Computed values

nitrided 4H-SiC/SiO₂ stack with (0001) and (000-1) interfaces, O atom (bonded to 2 Si at 1.58 to 1.69 Å with an angle of 145°; 2.3 Å from the defect's centre; 0.9 Å into the amorphous SiO2 from the interface at the C face (000-1) of 4H-SiC) at interstitial H (charge -1; 0.2 Å into the amorphous SiO2 from the interface at the C face (000-1) of 4H-SiC) in a stack by r2SCAN ΔSCF on HSE06 geometries (remark: atoms' shifts narrowly missed their lab check; one small model of the interface; atoms move off their sites) -> O 1s binding energy shift relative to the average inside the defect-free amorphous SiO₂ -1.85 eV
amorphous InZnO_x (In/Zn = 2/1), O atom (of those within 4 Å) whose 1s level changes most at an O vacancy (charge +2) by r2SCAN ΔSCF (remark: not checked against measurements; a learned potential made the glass; without the cell's charged background, about 0.2 eV higher per unit of positive charge; some sites aren't minima in HSE06; some sites include a lasting rearrangement of the glass) -> avg. ΔBE(O 1s) (35 sites, vs. mean O BE of the defect-free film) 0.23 eV, lowest of 35 site-resolved oxygen 1s binding-energy shifts, with the oxygen mean in the defect-free film taken as zero -0.95 eV, highest of 35 site-resolved oxygen 1s binding-energy shifts, with the oxygen mean in the defect-free film taken as zero 1.03 eV, relative O 1s binding energy (O mean in the defect-free film set to zero), mean across the 4 sites with 2 In + 1 Zn coordination 0.00 eV, relative O 1s binding energy (O mean in the defect-free film set to zero), mean across the 3 sites with 2 In + 2 Zn coordination 0.10 eV, O 1s BE shift vs. the defect-free film's O mean (average of the 4 sites with 3 In as bonded neighbors) 0.17 eV
hydroxylated monoclinic HfO₂ (-111) facet with 2.3 terminal OH and 2.3 μ-OH groups per nm², O atom (in C2H6GaO; bonded to H and Ga, and to Hf of the surface) of the adsorbed product of the step O-GaEt2* + H2O → O-GaEt(OH)* + C2H6 (earlier: GaEt3 binds at O-H and loses Et as C2H6), θ = 0.76 nm⁻² by HSE06 ΔSCF on r2SCAN+rVV10 geometries (remark: not checked against measurements; the product may have lower forms) -> O 1s binding energy shift relative to O bonded to 2 H in gas-phase H₂O -2.73 eV
beta-gallium(III) oxide in #12, platinum substitutional on gallium, charge -1, on the Ga site with 6 O at 1.94 to 2.07 Å, atom: O with 3 Ga at 1.88 to 2.08 Å and 1 Pt at 2.07 Å, 2.1 Å from the defect by r2SCAN ΔSCF (remark: such values missed their lab check) -> O 1s XPS chemical shift vs. the equivalent site in the defect-free crystal -0.04 eV, O 1s core-level binding energy shift relative to the average over O sites in the perfect crystal 0.06 eV, initial-state O 1s binding-energy shift with respect to the corresponding site in the pristine crystal 0.18 eV, core-hole screening component of the oxygen 1s XPS chemical shift vs. the same crystallographic site in the defect-free crystal -0.22 eV